Computed values

Task: estimate the r²SCAN result for LiBe₂BO₄ (space group No. 82).
Answer: calculated band gap 7.5 eV

Task: estimate the DD-r2SCANH with spin-orbit coupling result for MgTiSb2O8 (space group Immm).
Answer: calculated band gap 4.5 eV

Q: What does HSE06 give for BiScO₄ (space group No. 119)?
A: The calculated band gap is 2.8 eV.

Q: What does HSE06 give for MgV₂S₄ (space group No. 58)?
A: The calculated band gap is 1.4 eV.

Q: What does r²SCAN give for Cs2HgSnTe4 (space group I-42m)?
A: The calculated band gap is 1.0 eV.

Task: estimate the HSE06 result for BaLaScTiO₆ (space group No. 146).
Answer: calculated band gap 4.6 eV

Task: estimate the r2SCAN+U result for K4NaGaV4O14 (space group P-4).
Answer: calculated band gap 4.0 eV

Q: What does G0W0 with spin-orbit coupling give for ZnIn₂SnP₄ (space group No. 31)?
A: The calculated band gap is 1.6 eV.

Q: What does HSE06 give for Ca3Zr2Ta2O12 (space group P-1)?
A: The calculated band gap is 4.8 eV.

Q: What does HSE06 give for ScAlTeO6 (space group P42nm)?
A: The calculated band gap is 4.3 eV.

Q: What does r2SCAN+rVV10 give for cristobalite-like boron orthophosphate?
A: The calculated band gap is 8.2 eV.

Task: estimate the PBEsol result for MgZr₃N₄ (space group No. 194).
Answer: calculated band gap 0.0 eV

Q: What does r2SCAN+rVV10 give for Sr₄Ga₈Ge₁₅ (space group No. 146)?
A: The calculated band gap is 0.6 eV.

Task: estimate the HSE06 result for PtSe2 (space group Fd-3m).
Answer: calculated band gap 1.3 eV
Experimentally, PtSe2 (1T, P-3m1) has a band gap of 0.62 eV (film, bilayer, scanning tunneling spectroscopy).

Q: What does HSE06 give for CdGa₂GeAs₄ (space group No. 121)?
A: The calculated band gap is 0.9 eV.

Q: What does r²SCAN give for KNaHCl (space group No. 160)?
A: The calculated band gap is 4.3 eV.